Formula & Symmetry & Theory & Result \\
\hline
CsK2AlF6 & P2_1/c & r2SCAN & mean Bader basin volume (Cs) 35.1 Å³; mean Bader basin volume (K) 19.4 Å³; mean Bader basin volume (Al) 3.0 Å³; mean Bader basin volume (F) 15.8 Å³ \\
RbGe2SiP3 & Pmc21 & r²SCAN+rVV10 & electron density of states mass 0.46 m_e; effective density of conduction states at 300 K 7.9e+18 per cm³; distance to the next conduction band 0.92 eV; hole mass 1.2 m_e; hole density of states mass 2.3 m_e; effective density of valence states at 300 K 8.7e+19 per cm³ \\
Zn2P2S6 & R-3 & r²SCAN+rVV10 & elastic constant (C15) -0.1 GPa \\
Ti6Sn2S & P-62m & r2SCAN & permittivity at 633 nm (ε1) -3.9; permittivity at 633 nm (ε2) 21 \\
Li13Cd3 & Amm2 & r2SCAN & absorption of a small sphere in water (400 to 700 nm) 40 μm²/μm³; absorption of a small sphere in water (700 to 1350 nm) 1.9 μm²/μm³ \\
BaLaN4 & C2 & r2SCAN & volume 16 Å³ per atom \\
Gd2Hf2O7 & C2/m & HSE06 & calculated band gap 5.7 eV \\
TlAg(SO4)2 & C2/m & HSE06 & calculated least direct gap 2.67 eV; calculated band gap with spin-orbit coupling 2.45 eV; calculated least direct gap with spin-orbit coupling 2.62 eV \\
Ti6Rh5Pd & Immm & r2SCAN & states at the Fermi level per eV per atom of its element (Ti 3d) 1.29; states at the Fermi level per eV per atom of its element (Rh 4d) 0.43; states at the Fermi level per eV per atom of its element (Pd 4d) 0.37 \\
Ca2Au9Ga3 & C222 & r2SCAN & resistivity times mean free path along worst axis 22.2 ×10⁻¹⁶ Ω m² \\
Rb3KAu2Sb2 & Pm & r²SCAN+rVV10 shifted to the HSE06 gap & refractive index at 589 nm (at 34° from a) 2.75; refractive index at 589 nm (along b) 3.65; refractive index at 589 nm (at 52° from c) 3.80 \\
LiSiH6I & P1 & r²SCAN+rVV10 & hole mass (at 8° from [01−1]) 5.3 m_e; hole mass (at 24° from b) 15 m_e; hole mass (at 10° from the normal to the bc plane) 21 m_e \\